Calculated properties

Within r²SCAN, NiO6RuSr2 (space group I4/m) is found to have a cell volume per atom of 11.8 Å³ per atom. Within r²SCAN, AuS2Tl (space group C2/m) is found to have a cell volume per atom of 27.7 Å³ per atom. Within r²SCAN, Be2Mn5P (space group I4/mcm) is found to have a cell volume per atom of 11.7 Å³ per atom. Within r²SCAN, BNb2Rh6 (space group P-3m1) is found to have a cell volume per atom of 13.8 Å³ per atom.